Within r2SCAN+rVV10, zinc and germanium co-doped zinc blende GaN, 8.33 at.% Zn and 8.33 at.% Ge on the cation sublattice (zero pressure, one Ga40Zn4Ge4N48 SQS) is found to have an effective coordination number of N of 3.9 and an average bond length of N of 1.941 Å. Within r2SCAN+rVV10, wurtzite Al0.67Sc0.33N with Hf on 8.33% of the cation sites and C on 8.33% of the anion sites (zero pressure, one Al28Sc16Hf4C4N44 SQS) is found to have an effective coordination number of N of 3.8, an average bond length of N of 1.970 Å, an effective coordination number of C of 4.1 and an average bond length of C of 2.052 Å. Within r2SCAN+rVV10, AlN in the flat-layer P6_3/mmc-type hexagonal structure (planarity imposed), with Ca on 16.7% and Zr on 16.7% of cation sites (in-plane cell vectors of the wurtzite phase's (0001) plane scaled by 0% biaxial strain, one special quasi-random Al32Ca8Zr8N48 cell) is found to have an effective coordination number of N of 3.2 and an average bond length of N of 1.904 Å. Within r2SCAN+rVV10, (Be, Ge)-codoped GaN in the rocksalt structure (16.7% and 16.7% of cation sites, respectively) (zero pressure, one Ga32Be8Ge8N48 SQS) is found to have an effective coordination number of N of 4.6 and an average bond length of N of 1.992 Å.